{"compound": "cubic In3S4", "space_group": "No. 227", "method": "isotropic Eliashberg theory in PBEsol", "superconducting critical temperature Tc from the isotropic Eliashberg equations [K]": 9.8}
{"compound": "tetragonal BaAl2Ge2", "space_group": "No. 139", "method": "isotropic Eliashberg theory in r2SCAN", "superconducting critical temperature Tc from the isotropic Eliashberg equations [K]": 0.0}